First-principles data

crystal	system	theory	remark	result
TiN(100) (clean surface)	reaction Mo(CO)6 → Mo(CO)5* + CO* at a full inhibitor layer of acetylacetone (enol) (bound by Hacac → C5H7O2* + ½ H2; 3.4 per nm²), 1.78 nm² cell, gas at 10 Pa	transition-state theory on rev-vdW-DF2//r2SCAN+rVV10	not checked against measurements; its electronic state is in doubt; with estimated vibrations	Arrhenius activation energy of the reaction from the adsorbed state (250 °C) 1.69 eV; log10 of the rate constant of the reaction from the adsorbed state in s⁻¹ (250 °C) -5.6; log10 of the forward rate per site in s⁻¹, ignoring the reverse reaction (250 °C) -15.9
clean (0001) facet of Ru	reaction C6H5S* + H2O → PhSH + OH* at a full inhibitor layer of benzenethiol (bound by PhSH → C6H5S* + ½ H2; 1.9 per nm²), 1.57 nm² cell, gas at 10 Pa	transition-state theory on optB88-vdW//r2SCAN+rVV10	r2SCAN+rVV10 missed its lab check on layers' densities and losses; the loss may only thin the layer	log10 of the net rate per site in s⁻¹, ignoring competing reactions (150 °C) -29.7; log10 of the net rate per site in s⁻¹, ignoring competing reactions (250 °C) -22.6; log10 of the net rate per site in s⁻¹, ignoring competing reactions (350 °C) -17.7; log10 of the net rate per site in s⁻¹, ignoring competing reactions (450 °C) -14.2
clean (111) facet of Cu	reaction Ru(tmm)(CO)3 → Ru(tmm)(CO)2* + CO* (Ru(tmm)(CO)3 = tricarbonyl(trimethylenemethane)ruthenium) at a full inhibitor layer of isopropanol (bound by iPrOH → C3H7O* + ½ H2; 3.4 per nm²), 1.48 nm² cell, gas at 10 Pa	transition-state theory on rev-vdW-DF2//r2SCAN+rVV10	not checked against measurements; from a constrained structure, not a true saddle; the inhibitors move aside, over an unknown barrier; the top may be a constrained point on the way into the layer; with estimated vibrations	log10 of the rate constant of the reaction from the adsorbed state in s⁻¹ (250 °C) -2.7; log10 of the reverse rate constant in s⁻¹ (250 °C) 8.7; log10 of the forward rate per site in s⁻¹, ignoring the reverse reaction (250 °C) -13.1
amorphous SiO2 with 4.1 OH per nm²	SiH2I2 adsorbed on a full inhibitor layer of (dimethylamino)trimethylsilane (bound by SiMe3(NMe2) + H* → SiC3H9* + C2H7N; 2.8 per nm²), 1.45 nm² cell, gas at 10 Pa	transition-state theory on HSE06-D3(BJ)//r2SCAN+rVV10	not checked against measurements; one patch of a glass that a learned potential made; the slab has a lower form; with estimated vibrations	log10 of the equilibrium fractional coverage by the intact molecule, ignoring reactions (400 °C) -9.3
clean (110) facet of W	(cyclopentadienyl)trimethoxohafnium adsorbed on a full inhibitor layer of acetic acid (bound by AcOH → C2H3O2* + ½ H2; 7.4 per nm²), less one molecule per cell,, 1.48 nm² cell	optB88-vdW//r2SCAN+rVV10	not checked against measurements	molecular adsorption energy (negative if bound) -0.59 eV
a-HfO2 with an OH site density of 6.7 sites/nm²	reaction O-H* + Si3H8 → O-SiH(SiH3)2* + H2, 1.19 nm² cell	optB88-vdW//r2SCAN+rVV10	not checked against measurements; one patch of a glass that a learned potential made	reaction energy (from the separated reactants to the adsorbed products) -1.41 eV; reaction energy (from the separated reactants to the separated products) -1.29 eV; desorption energy of the gaseous product 0.12 eV
clean (110) facet of Mo	reaction C4H9S* + H2 → BuSH + H* at a full inhibitor layer of butanethiol (bound by BuSH → C4H9S* + ½ H2; 5.9 per nm²), 1.54 nm² cell, gas at 10 Pa	transition-state theory on optB88-vdW//r2SCAN+rVV10	r2SCAN+rVV10 missed its lab check on layers' densities and losses; a higher saddle may lie on the way; an upper limit	log10 of the reaction probability per collision (250 °C) -15.8